Calculated properties

monolayer α-In₂Se₃-type Al₂Se₂Te whose planes run Se, Al, Se, Al, Te from the bottom, polar phase with the 4-coordinated metal on the bottom, coherent switching, fixed cell; LDA (remark: not checked against measurements; the gap closes away from the polar form, so it's sensitive to the k-mesh); switching barrier (from the polar form): 162.03 meV per 5-atom cell; switching barrier (back from the reversed form): 79.90 meV per 5-atom cell
zinc-blende CdTe (F-43m), P on Te's site next to a vacancy of Te, charge +1, Cs symmetry, local vibrational mode: the 4th highest of 4 found about its light atoms, mostly of atoms other than the defect's P; r²SCAN (remark: may lie within the host's longitudinal optical band); harmonic wavenumber: 163 cm-1
Ni on Si's site near the interface of pseudomorphic Si0.75Ge0.25 on Si(001), 2.1 Å into the Si0.75Ge0.25 from interface 1, at a site bonded to 4 Si, Fermi level at the VBM of Si0.75Ge0.25, against fcc Ni and Si; HISS (remark: one site in one model; a hybrid's energy for a metal is a doubtful reference; not checked against measurements); formation energy (charge +1): 2.47 eV; formation energy (charge 0): 2.32 eV; formation energy (charge -1): 2.81 eV; formation energy (charge -2): 3.70 eV
bond-breaking step H₂O* → OH* + hydrogen adatom on ruthenium (0001) with a preadsorbed CH₂CHCH₂ density of 2.9 nm⁻², A = 1.02 nm²; harmonic transition-state theory on RPBE//rev-vdW-DF2 (remark: the reactant is unbound in this method, so this means little); log10 of the forward rate constant in s⁻¹ (200 °C): 7.1; log10 of the forward rate constant in s⁻¹ (300 °C): 8.1; log10 of the forward rate constant in s⁻¹ (400 °C): 8.7
O vacancy near the interface of HfO2/SiO2 on Si(001) (model 2), 2.6 Å into the amorphous SiO2 from interface 1, the upper (001) face of Si against SiO2, total charge 0, reaction: Si-Si + H2O → Si-OH + H-Si; r²SCAN (remark: one path at one site in one model; may include a change elsewhere in the stack; only H's modes are counted, with one too many at the saddle; not checked against measurements); zero-point correction to the forward barrier (with hydrogen): -0.005 eV; zero-point correction to the forward barrier (with deuterium): -0.004 eV; zero-point correction to the reverse barrier (with hydrogen): 0.055 eV; zero-point correction to the reverse barrier (with deuterium): 0.039 eV; zero-point correction to the reaction energy (with hydrogen): -0.060 eV; zero-point correction to the reaction energy (with deuterium): -0.043 eV
amorphous 1:2:1 indium-gallium-zinc oxide, O atom (bonded to 1 In and 2 Ga; 3.02 Å from the defect) at interstitial H (charge -1; as H on metal; nearest metals Ga at 1.6 Å, In at 2.1 Å, Zn at 2.9 Å, Zn at 3.4 Å and Zn at 3.4 Å); r²SCAN (remark: not checked against measurements; a learned potential made the glass; usually not the lowest form at this charge; includes a lasting rearrangement of the glass; without the cell's charged background, about 0.2 eV higher per unit of positive charge; with the core hole its sign may differ); initial-state O 1s binding-energy shift (relative to its element's mean in the defect-free film): 0.11 eV; initial-state O 1s binding-energy shift (relative to the same atom without the defect): 0.13 eV
Si(111), with one OH on each top Si atom, etch step (*Si)3Si(OH) + HF(g) + H2O(g) → (*Si)3SiF + H2O(g) + H2O(g) (HF replacing OH, with H2O as the proton's relay), 1.15 nm² cell; r2SCAN+rVV10 (remark: its k-points omit Γ, so the gap may be too wide); highest occupied level of the slab (before the step, relative to vacuum): -4.56 eV; lowest unoccupied level of the slab (before the step, relative to vacuum): -3.26 eV; highest occupied level of the slab (after the step, with any gaseous product gone, relative to vacuum): -4.77 eV; lowest unoccupied level of the slab (after the step, with any gaseous product gone, relative to vacuum): -3.46 eV
wurtzite GaN (P63mc), In on Ga's site next to interstitial F, charge -1, Cs symmetry, local vibrational mode: the highest of 7 found about its light atoms, mostly of atoms other than the defect's F; RPBE at r2SCAN's lattice (remark: further local modes may be missing); harmonic wavenumber: 818 cm-1
HfSiO₄ (amorphous), reaction Hf-O + HBr → Hf-Br + H-O of one molecule with one Hf-O bond, for one reaction site picked to give a low-energy transition state, where O joining 1 Si and 1 Hf at 109° is displaced from Hf bonded to 5 O, breaking a 1.99 Å bond; r2SCAN+rVV10 (remark: this method missed its lab check on reaction energies; a learned potential made the glass; other bonds change too; the search is unsure in glasses with a metal; the attacked bond doesn't fully break); reaction energy (from the free gas and the empty glass, negative if favourable): -0.81 eV
a-Ga-Zn-O (cation ratio Ga:Zn = 2:1), Zn atom (with a share of the trapped electrons; neighbours O at 1.98, 2.05 and 2.15 Å; nearest metal Zn at 2.45 Å; 4.13 Å from the defect) at interstitial H (charge -1; as a hydroxyl; nearest metals Zn at 2.3 Å, Ga at 2.4 Å, Ga at 2.5 Å, Zn at 2.6 Å and Ga at 3.3 Å); r²SCAN (remark: such values missed their lab check; a learned potential made the glass; it may ionize in a larger cell; metals trap two of the electrons); quadrupole coupling C_Q of ⁶⁷Zn: 17.6 MHz; field-gradient asymmetry η: 0.89
step Ru(CH₃C(CH)C(CH₂)CH₃)* → Ru* + CH₃C(CH)C(CH₂)CH₃* on the Al/Ru-terminated RuAl(110) surface; rev-vdW-DF2; Ru-C distance in the transition state (breaking bond): 2.99 Å; magnitude of the transition state's imaginary frequency (rigid slab): 38 cm-1; net Bader charge on the adsorbate in the transition state: -1.60 e; zero-point correction to the forward barrier: -0.07 eV
ScAl (Pm3̄m), Au at the Al position, Δμi ≤ 0 and vacancy E_f ≥ 0 as the only bounds on the rich limits, no limits from other compounds; optB86b-vdW on r2SCAN geometries (remark: not checked against measurements); solution energy (Sc-rich, Au from bulk Au): -1.38 eV; solution energy (Al-rich, Au from bulk Au): -0.42 eV